| Compound | Symmetry | System | Method | Remark | Result |
|---|---|---|---|---|---|
| ScInN<sub>2</sub> | #129 | - | DFT-r2SCAN | - | m<sub>e</sub>* 0.35 m0 |
| In6TeSSe4 | Cm | - | PBE+D3(BJ) | - | mean atomic volume 26 Å^3/atom |
| Ge<sub>2</sub>SSe | - | two-dimensional structure, both in-plane lattice constants changed by -2.4% | DFT (LDA) | doubtful | m<sub>e</sub>* 0.21 m0 |
| Co4ZnPb | P-6m2 | - | DFT-PBE | - | formation energy per atom 0.4 eV atom⁻¹ |